With DFT (r2SCAN), we obtain for holmium oxysulfide in P-3m1 a mean Bader atomic volume of holmium of 13.6 Å3, a mean Bader atomic volume of oxygen of 13.6 Å3 and a mean Bader atomic volume of sulfur of 25.8 Å3.

Calculations on Mg12Sc in I4/mmm with DFT (r2SCAN) yield a formation energy per atom of 0.05 eV per atom.

With DFT (r2SCAN), we obtain for the 119Sn Mössbauer spectrum of Sc5Pt4Sn in P4/mmm a Sn isomer shift relative to CaSnO3 or SnO2 of 2.03 mm/s, an electric quadrupole splitting at the tin nucleus of 1.41 mm/s, an EFG tensor eigenvalue Vzz for Sn of -17.0 ×10²¹ V/m² and an electric field gradient asymmetry η at the tin nucleus of 0.00.

With DFT (r2SCAN), we obtain for W10Si3B3 in Fmm2 an average interband dielectric loss factor ε″ over the 800–2500 nm band of 70.